| formula | case | method | remark | result |
|---|---|---|---|---|
| hydroxyl-terminated monoclinic HfO2 (-111) (terminal OH: 2.3 nm⁻², bridging OH: 2.3 nm⁻², H2O: 2.3 nm⁻²) | N atom (in C6H19HfN3; bonded to H, 2 C and Hf; donating an H bond to O) of reacted Hf(NMe2)4 (split into C6H19HfN3 (with H from the slab, on Hf and O) and C2H7N (with H from the slab, with no bond to the surface)), adsorbed at an areal density of 0.76/nm² | r2SCAN ΔSCF on r2SCAN+rVV10 geometries | its lab check passed, but had no case like this; other products may be lower | N 1s BE (vs. E_vac of the adsorbate-free surface, one-point calibration to experiment) 404.89 eV |
| β-Si3N4(10-10) with 4.5 NH2 and 4.5 NH per nm² | surface N atom (bonded to 3 H and Si; donating an H bond to Br, donating 2 H bonds to N; level with the adsorbate-free surface's top heavy atom) beside reacted HBr (split into Br (with no bond to the surface) and H (on N)), coverage 0.76 per nm² | PBEsol ΔSCF on r2SCAN+rVV10 geometries | its lab check passed, but had no case like this; other products may be lower | N 1s BE (vs. E_vac of the adsorbate-free surface, one-point calibration to experiment) 404.16 eV; N 1s relative binding energy (substrate line set to zero) 2.69 eV |
| α-cristobalite SiO2(101) with 4.9 Q³ silanols/nm² | N atom (in C12H31GaN3; bonded to 2 C and Ga) of reacted Ga(NEt2)3 (turned into C12H31GaN3 (with H from the slab, on O)), adsorbed at an areal density of 0.61/nm² | HSE06 ΔSCF on r2SCAN+rVV10 geometries | its lab check passed, but had no case like this; other products may be lower | N 1s BE (vs. E_vac of the adsorbate-free surface, one-point calibration to experiment) 403.14 eV |